We ran HSE06-D3(BJ)//r²SCAN+rVV10 on the reaction O-H* + RuO4 → O-RuO3(OH)* at a full inhibitor layer of CF3COOH (bound by CF3COOH + OH* → C2O2F3* + H2O; 3.4 per nm²) on amorphous SiO2 with 4.1 OH per nm² (1.45 nm² cell) (remark: not checked against measurements; one patch of a glass that a learned potential made; the slab has a lower form) and found that its transition-state energy relative to the separated reactants is 1.71 eV, its ETS − EIS, with the adsorbed state as initial state (IS) is 2.10 eV, its increase in TS energy caused by the inhibitor, relative to the uninhibited surface, each at its best site is 0.90 eV and its adsorbed-product state energy with respect to the isolated reactants is 1.63 eV.
We ran r²SCAN+rVV10 on the reaction Si-N + H2S → Si-SH + H-N of one molecule with one Si-N bond in amorphous Si3N4 (mean over 3 typical bonds) (remark: barely checked against measurements; a learned potential made the glass; probably about 0.2 eV too low, to judge by coupled cluster on molecules; many such bonds gave no path; at some sites the attacked bond doesn't fully break; at some sites the search may have missed a lower form; at some sites a higher saddle may lie on the way) and found that its relative TS energy ΔETS (w.r.t. the gas-phase reactant and guest-free glass) is 4.72 eV.
When the reaction O-H* + MoCl5 → O-MoCl4* + HCl on TiN(111) ending in a complete oxygen layer at the would-be nitrogen sites, with every third O atom bonded to H (0.93 nm² cell) is calculated with optB88-vdW//r²SCAN+rVV10 (remark: r2SCAN+rVV10 missed its lab check on barriers; the saddle may be that of another motion), the transition-state energy relative to the separated reactants is -1.04 eV.
We ran r²SCAN on r²SCAN+rVV10 geometries on the reaction Si-N + H2S → Si-SH + H-N of one molecule with one Si-N bond in amorphous SiCN:H with a hydrogen content of 39 at.% (simulation cell Si₃₆N₂₂C₂₈H₅₄) (mean over 3 typical bonds) (remark: barely checked against measurements; the glass is a bond-switching model; probably about 0.2 eV too low, to judge by coupled cluster on molecules; many such bonds gave no path; at some sites the attacked bond doesn't fully break; at some sites it includes a lasting rearrangement of the glass) and found that its relative TS energy ΔETS (w.r.t. the gas-phase reactant and guest-free glass) is 1.90 eV.